Simulation summary

When Cd₃Zn₃S₂Te₄ in P3m1 is calculated with DFT-PBEsol, the cell volume per atom is 27.9 Å3/atom.
We ran DFT-PBEsol on Sc₂Sb₂Se₃Te₃ in Imm2 (remark: doubtful) and found that its near-Fermi-level density of states (DOS, window half-width ≈ 0.2 eV) is 0.477 states/eV per atom.
We ran DFT-r2SCAN on Ag₄SrCS in P6̄m2 (lattice fixed to that of Na₄SrCS) and found that its average nearest-neighbor distance is 2.417 Å and its mean first-shell distance ⟨R⟩ for the Ag site is 3.048 Å.
We ran DFT-r2SCAN on Li₂SrGeS₃Se in Cm and found that its cell volume per atom is 21.8 Å3/atom.
We ran RPA@r²SCAN on fluorite-type SiO₂ in Fm3̄m and found that its ΔH_f is -1.76 eV atom⁻¹. When SiO2 (phase not stated) is measured, the formation enthalpy is -910.9 kJ/mol, or -3.147 eV/atom (298.15 K, solid).
When Ta₄IrAg₃Al₄ in Amm2 (10 GPa) is calculated with DFT-PBEsol, the near-Fermi-level density of states (DOS, window half-width ≈ 0.4 eV) is 0.544 states/eV per atom.
We ran DFT-r2SCAN on SrSe₄ in C2/c and found that its directionally averaged hole effective mass (harmonic mean) is 0.574 mₑ.
We ran DFT-PBEsol on In₃Al₄P₄As₃ in R3m (4.5 GPa) and found that its directionally averaged hole effective mass (harmonic mean) is 0.235 mₑ.